Computed values

- LuI3O9 (space group P21/c), lattice parameters set to EuI3O9 values: GGA-PBEsol Debye temperature derived from elastic moduli 280.2 K
- Ti3Pb (space group I4/mmm): LDA (VWN) DOS within ~0.2 eV of E_F 1.310 states/eV per atom, average band velocity magnitude at E_F 2.220 10⁵ m/s
- C18H12N2S2 (space group C2): HSE06+D3(BJ) (remark: doubtful: it includes the strain energy of another functional's geometry) ΔH_f 0.05 eV atom⁻¹
- Mo6RhPd (space group Pm-3): GGA-PBEsol atomic volume 15.0 Å³/atom
- Mg2ZnAs2 (space group Ibam): PET-OMat-S (machine-learned potential) lowest q = 0 optical phonon frequency ν_opt (minus sign if imaginary) 71.07 cm⁻¹
- Mn2Ag (space group I4/mmm): GGA-PBEsol (remark: not the ground state) net magnetic moment μ 2.20 μ_B/atom
- Pb3SiO (space group Pm-3m): PBEsol+SOC DOS within ~0.2 eV of E_F 0.269 states/eV per atom
- BaAg2GeSi (space group I4mm): LDA DOS within ~0.2 eV of E_F 0.358 states/eV per atom
- Rb2LiAuH6 (space group I4/mmm), uniaxial [100] strain of +0.5%: HSE cell parameter along the c axis 10.01 Å, crystallographic density D_x 3.822 g/cm3, mean NN distance 1.941 Å, minimum first-shell distance around H 1.634 Å, first-shell H bond distance (max.) 1.775 Å
- Mg2Cd6S5Se3 (space group P3m1), lattice parameters set to Mg2Zn6S5Se3 values: r²SCAN mean NN distance 2.383 Å, ⟨d_NN⟩ (Cd site, 4-fold coordination) 2.434 Å
- MgZn7S7Se (space group P3m1), on the lattice of CdZn7S7Se: B3PW91 lowest photon energy hν with α ≥ 10 μm⁻¹ 4.692 eV, optical reflectance for 589 nm light 15.52 %, index of refraction at 589 nm 2.300, extinction coefficient k at 589 nm 0.000, index of refraction at 193 nm 2.945, extinction coefficient k at 193 nm 0.963
- PdCu (space group R-3m): r2SCAN-L DOS within ~0.2 eV of E_F 0.468 states/eV per atom, average band velocity magnitude at E_F 6.251 10⁵ m/s